| compound | system | theory | remark | binding energy (positive = bound) relative to interstitial H located 7.9 Å into the Si, with the Fermi level at the Si valence band maximum [eV] | E_bind w.r.t. interstitial H lying 7.9 Å into the Si (mid-gap Fermi energy in Si, positive for exothermic binding) [eV] | E_bind w.r.t. interstitial H lying 7.9 Å into the Si (εF = E_CBM of Si, positive if exothermic) [eV] |
|---|---|---|---|---|---|---|
| a Si dangling bond (backed by three Si) with added H near the interface of HfSiO4 on Si(001) | 0.7 Å into the Si from interface 1, the upper (001) face of Si against HfSiO4 | HSE | one site in one model; a lower structure may be missing; this method missed its lab check | 1.91 | 2.59 | 2.26 |